* GaN in P63mc, wurtzite structure, under a constant hydrostatic pressure of 8 GPa, in tension along [0001], other stresses relaxed, stress and strain counted from the hydrostatic state: r2SCAN meta-GGA lowest phonon frequency (over a small supercell's wavevectors without the translations, negative if imaginary, at 15% tensile strain) 2.96 THz
* hexagonal SiC in P6$_3$mc, 4H, (0001)[2$\bar{1}$$\bar{1}$0] shear, all other stress components relaxed: r2SCAN meta-GGA lowest phonon frequency (over a small supercell's wavevectors without the translations, negative if imaginary, at 28% shear strain) 3.60 THz
* Ga2O3 in C2/m, β-gallia-type structure, axes b < c < a, β = 104°, in biaxial tension in (100), equal strains in the plane, free along its normal: r2SCAN meta-GGA lowest phonon frequency (over a small supercell's wavevectors without the translations, negative if imaginary, at 4% biaxial strain) 3.04 THz, lowest phonon frequency (over a small supercell's wavevectors without the translations, negative if imaginary, at 6% biaxial strain) 2.39 THz
* cubic CoSi$_2$ in Fm$\bar{3}$m, fluorite phase, constant 2 GPa hydrostatic tensile prestress, uniaxial tension along [100] with all other stresses relaxed, stress and strain measured from the prestressed state: r2SCAN meta-GGA (remark: run without spin, though a magnetic state lies lower at the highest stress) lowest phonon frequency (over a small supercell's wavevectors without the translations, negative if imaginary, at 12.5% tensile strain) 1.43 THz
* Al in Fm-3m, in uniaxial strain normal to (110), lateral lattice held: r2SCAN meta-GGA (remark: past the first instability in r2SCAN) lowest phonon frequency (over a small supercell's wavevectors without the translations, negative if imaginary, at 18% tensile strain) -1.00 THz, lowest phonon frequency (over a small supercell's wavevectors without the translations, negative if imaginary, at 21% tensile strain) -1.25 THz
* cubic C in Fd$\bar{3}$m, relaxed (111)[11$\bar{2}$] shear, constant hydrostatic P = 4 GPa, stress and strain measured from the pressurized state: r2SCAN meta-GGA lowest phonon frequency (over a small supercell's wavevectors without the translations, negative if imaginary, at 28% shear strain) 16.24 THz
* cubic InP in F$\bar{4}$3m, uniaxial deformation normal to the (100) planes, Poisson effect suppressed: r2SCAN meta-GGA lowest phonon frequency (over a small supercell's wavevectors without the translations, negative if imaginary, at 33% tensile strain) 0.44 THz
* hexagonal TaN in P$\bar{6}$m2, WC structure, (0001) biaxial tension, equal in-plane strains, zero out-of-plane normal stress: r2SCAN meta-GGA (remark: past the first instability in r2SCAN) lowest phonon frequency (over a small supercell's wavevectors without the translations, negative if imaginary, at 16% biaxial strain) -1.39 THz
* AlN in P63mc, wurtzite structure, in shear on (0001) along [2-1-10], other stresses relaxed: r2SCAN meta-GGA lowest phonon frequency (over a small supercell's wavevectors without the translations, negative if imaginary, at 24.5% shear strain) 3.43 THz
* cubic Ta in Im$\bar{3}$m, under equibiaxial tensile strain in the (110) plane, relaxed along the normal: r2SCAN meta-GGA (remark: past the first instability in r2SCAN) lowest phonon frequency (over a small supercell's wavevectors without the translations, negative if imaginary, at 8% biaxial strain) -0.69 THz, lowest phonon frequency (over a small supercell's wavevectors without the translations, negative if imaginary, at 12% biaxial strain) -1.66 THz
* cubic Cu in Fm$\bar{3}$m, under equibiaxial tensile strain in the (110) plane, relaxed along the normal: r2SCAN meta-GGA lowest phonon frequency (over a small supercell's wavevectors without the translations, negative if imaginary, at 6% biaxial strain) 2.48 THz
* cubic GaAs in F$\bar{4}$3m, uniaxial tension along [100] superimposed on a constant hydrostatic pressure of 4 GPa, other stress components relaxed, stress and strain relative to the hydrostatic state: r2SCAN meta-GGA lowest phonon frequency (over a small supercell's wavevectors without the translations, negative if imaginary, at 27.5% tensile strain) 1.18 THz